Simulation summary

crystal  space group  system  method  remark  result
HgBeTe2  Pna2_1  carriers: both  HSE06  -  electron mass in HSE06, in the lightest direction 0.18 mₑ; electron mass in HSE06, in the heaviest direction 1.22 mₑ; density-of-states mass of the electrons in HSE06 0.40 mₑ; assured density-of-states mass of the electrons in HSE06 0.40 mₑ; complexity factor of the electrons in HSE06 1.4; assured complexity factor of the electrons in HSE06 1.4
Ge2TeI2  R-3m  carriers: both  HSE06  -  electron mass in HSE06, in the lightest direction 0.26 mₑ; electron mass in HSE06, in the heaviest direction 13.93 mₑ; density-of-states mass of the electrons in HSE06 0.62 mₑ; assured density-of-states mass of the electrons in HSE06 0.62 mₑ; complexity factor of the electrons in HSE06 2; assured complexity factor of the electrons in HSE06 2
WMo2O6  P-31m  carriers: both  HSE06  without spin-orbit coupling  electron mass in HSE06, in the lightest direction 1.37 mₑ; electron mass in HSE06, in the heaviest direction 2.11 mₑ; assured density-of-states mass of the electrons in HSE06 4.47 mₑ; complexity factor of the electrons in HSE06 4.9; assured complexity factor of the electrons in HSE06 4.9; least vertical distance from the electrons' band to the next, near its edge, in HSE06 0.00 eV
ordered InTe0.5S2.5  Pnma  carriers: electrons  HSE06  -  electron mass in HSE06, in the lightest direction 0.26 mₑ; electron mass in HSE06, in the heaviest direction 12.5 mₑ; assured density-of-states mass of the electrons in HSE06 1.29 mₑ; complexity factor of the electrons in HSE06 3.4; assured complexity factor of the electrons in HSE06 3.4; least vertical distance from the electrons' band to the next, near its edge, in HSE06 0.00 eV